DFT results

* gaseous GeHBr3, name: tribromogermane: PBE0-D3(BJ)//ωB97X-D3(BJ) vertical ionization potential 10.35 eV
* gaseous HfCl2(OMe), name: dichloro(methoxo)hafnium: CCSD(T)//ωB97X-D3(BJ) (remark: not checked against measurements) vertical ionization potential 7.36 eV, adiabatic ionisation energy 7.14 eV, vertical electron affinity (VEA) 1.02 eV, EA_ad 1.07 eV, vertical detachment energy of the anion 1.14 eV
* gaseous CuHCl, name: chlorohydridocopper: B2GP-PLYP-D3(BJ)//ωB97X-D3(BJ) (remark: not checked against measurements) vertical ionization potential 11.03 eV, AIE (cation rearranges) 6.74 eV
* gaseous SnH2(tBu), name: (tert-butyl)dihydridotin: ωB97M-V//ωB97X-D3(BJ) (remark: not checked against measurements) vertical ionization potential 7.57 eV, adiabatic ionisation energy 6.83 eV, vertical electron affinity (VEA) 1.25 eV, EA_ad 1.84 eV, vertical detachment energy of the anion 2.23 eV
* gaseous CoHF, name: fluorohydridocobalt: PBE0-D3(BJ)//ωB97X-D3(BJ) (remark: not checked against measurements) vertical ionization potential 11.02 eV, adiabatic ionisation energy 10.45 eV, vertical electron affinity (VEA) 1.50 eV, EA_ad 1.54 eV, vertical detachment energy of the anion 1.61 eV
* gaseous BMe(OMe), name: methoxo(methyl)boron: ωB97M-V//ωB97X-D3(BJ) (remark: not checked against measurements) vertical ionization potential 7.24 eV, adiabatic ionisation energy 5.57 eV, EA_ad 0.20 eV, vertical detachment energy of the anion 0.44 eV
* gaseous ScMe, name: methylscandium: PBE0-D3(BJ)//ωB97X-D3(BJ) (remark: not checked against measurements; not a one-electron transition, so may not be a spectrum's first strong band) vertical ionization potential 6.08 eV
* gaseous GeHMe, name: hydrido(methyl)germanium: B2GP-PLYP-D3(BJ)//ωB97X-D3(BJ) (remark: not checked against measurements) vertical ionization potential 8.74 eV, adiabatic ionisation energy 8.31 eV, vertical electron affinity (VEA) 0.65 eV, EA_ad 0.73 eV, vertical detachment energy of the anion 0.75 eV